Q: What does DFT-r2SCAN give for the (0001) surface of BaGa2Sb2O7 [R32]?
A: The surface formation energy is 0.65 J m-2.

Q: What does r²SCAN+D4 give for AsTeS2(010) [P1, No. 1]?
A: The surface formation energy is 0.12 J m-2.

Task: estimate the r²SCAN+rVV10 result for ordered Sn0.8Ge0.2Te0.8Se0.2(10-14) [R3m, No. 160].
Answer: surface formation energy 0.40 J m-2

Task: estimate the DFT-r2SCAN result for Be2PN3(010) [Cmc21, No. 36].
Answer: surface formation energy 1.95 J m-2

Q: What does DFT-r2SCAN give for chalcopyrite MgGeAs2(100)?
A: The surface formation energy is 0.79 J m-2.

Task: estimate the r²SCAN+rVV10 result for the (01-12) surface of BiIn2Te3 [P-3m1].
Answer: surface formation energy 0.37 J m-2

Task: estimate the DFT-r2SCAN result for Tl4Mg7La3(100) [C2/m, No. 12].
Answer: surface formation energy 0.90 J m-2

Q: What does DFT-r2SCAN give for GaTi2Si3(111) [Amm2, No. 38]?
A: The surface formation energy is 1.76 J m-2.

Q: What does r²SCAN+rVV10 give for BiCaO3(100) [P21/c, No. 14]?
A: The surface formation energy is 0.99 J m-2.

Q: What does DFT-r2SCAN give for the (110) surface of Mg3CdO4 [Pm-3m]?
A: The surface formation energy is 1.08 J m-2.

Q: What does DFT-r2SCAN give for the (011) surface of Y3AlO6 [Pnnm]?
A: The surface formation energy is 1.48 J m-2.

Task: estimate the DFT-r2SCAN result for Cu3Pd2Tb(21-31) [P6/mmm, No. 191].
Answer: surface formation energy 1.58 J m-2

Task: estimate the DFT-r2SCAN result for Bi2O2S(103) [I4/mmm, No. 139].
Answer: surface formation energy 0.44 J m-2

Q: What does DFT-r2SCAN give for Ta2O5(110) [Pmmn, No. 59]?
A: The surface formation energy is 0.77 J m-2.

Task: estimate the r²SCAN+rVV10 result for Ni2Tb5Sb(001) [I4/mcm, No. 140] (without spin polarization).
Answer: surface formation energy 1.05 J m-2

Q: What does r²SCAN+rVV10 give for the (110) surface of CdP2 [Pna21]?
A: The surface formation energy is 0.74 J m-2.

Task: estimate the r²SCAN+rVV10 result for CsScS2O8(0001) [P-3m1, No. 164] (remark: may be polar).
Answer: surface formation energy 1.07 J m-2

Task: estimate the DFT-r2SCAN result for PrLi3S3(10-11) [R-3, No. 148].
Answer: surface formation energy 0.54 J m-2

Task: estimate the DFT-r2SCAN result for HgCu2SiTe2Se2(001) [Fmm2, No. 42].
Answer: surface formation energy 0.30 J m-2

Task: estimate the DFT-r2SCAN result for ordered Mg0.25Hg0.5Cd0.25Te(001) [I-4, No. 82].
Answer: surface formation energy 0.24 J m-2

Task: estimate the r²SCAN+rVV10 result for AuRbTe(11-21) [P63/mmc, No. 194].
Answer: surface formation energy 0.39 J m-2

Q: What does DFT-r2SCAN give for the (110) surface of Ba5In6O14 [Cmc21]?
A: The surface formation energy is 0.79 J m-2.

Q: What does DFT (LDA) give for the (310) surface of InSb2Te [P4/mmm]?
A: The surface formation energy is 0.45 J m-2.

Q: What does DFT-r2SCAN give for Be2ZnTe3(22-1) [Cc, No. 9]?
A: The surface formation energy is 0.54 J m-2.